First-principles data

compound & space group & system & functional & remark & result \\
\hline
trigonal Cu$_{2}$AlGaO$_{4}$ & P$\bar{3}$m1 & - & DFT-PBE & - & shear modulus (Hill average) 67.86 GPa; Young's modulus (Hill average) 178.2 GPa; elastic constant C11 250.5 GPa; elastic constant C12 77.40 GPa; elastic constant C13 88.41 GPa \\
orthorhombic Ti$_{2}$NbHfSi$_{4}$ & Pmm2 & at the lattice parameters of Ti$_{2}$NbVSi$_{4}$ & DFT-PBE & - & computed band gap 0.00 eV \\
monoclinic ScCu$_{3}$In$_{2}$O$_{6}$ & C2/m & - & MACE-MPA-0 (machine-learned potential) & - & shear modulus (Hill average) 33.74 GPa; Young's modulus (Hill average) 92.16 GPa; Poisson's ratio (Hill average) 0.366; longitudinal speed of sound in a polycrystal 5.358 km/s; transverse speed of sound in a polycrystal 2.464 km/s; elastic Debye temperature 343.1 K \\
defect stannite zinc gallium sulfide & - & - & PBE+D4 & - & energy relative to the I-4 order 4.244 meV/atom \\
rhombohedral MgMn$_{4}$O$_{8}$ & R$\bar{3}$m & alternating spin-up and spin-down (11$\bar{2}$0) planes & DFT-PBEsol & - & density 4.417 g/cm³; mean distance to the nearest neighbour 1.921 Å \\
monoclinic Pd$_{3}$NiGeSi$_{3}$ & Pm & - & PET-OMat-S (machine-learned potential) & - & volume 14.8 Å³/atom \\
monoclinic In$_{6}$AsSb$_{5}$ & Cm & - & DFT-PBEsol & - & density 5.668 g/cm³; mean distance to the nearest neighbour 2.760 Å; lattice constant a 15.12 Å; lattice constant b 4.562 Å; lattice constant c 12.89 Å; β of the conventional cell 115.2 ° \\
rhombohedral In$_{2}$GaAl$_{2}$P$_{5}$ & R3m & uniaxial strain ∥ [1$\bar{1}$00]: +3.6% & DFT (r2SCAN) & - & lattice constant a 4.086 Å; lattice constant c 48.64 Å; density 3.686 g/cm³; mean distance to the nearest neighbour 2.403 Å; shortest distance from Al to its first shell of neighbours 2.357 Å; longest distance from Al to its first shell of neighbours 2.463 Å \\
tetragonal ZnSnO$_{2}$ & P4/nmm & - & MACE-MPA-0 (machine-learned potential) & doubtful: it includes the strain energy of another functional's geometry & formation energy -1.31 eV/atom \\
CdZnSSe & P-6m2 & - & PET-MAD-S 1.6 (machine-learned potential) & doubtful: it includes the strain energy of another functional's geometry & formation energy -0.50 eV/atom \\
orthorhombic BaSrZr$_{2}$O$_{6}$ & Amm2 & uniaxial strain ∥ [001]: -0.5% & DFT-PBEsol & - & longest distance from Sr to its first shell of neighbours 3.162 Å; mean transverse strain 0.138 % \\
HfNbC2 & P4/mmm & - & AM05 & - & computed band gap 0.00 eV \\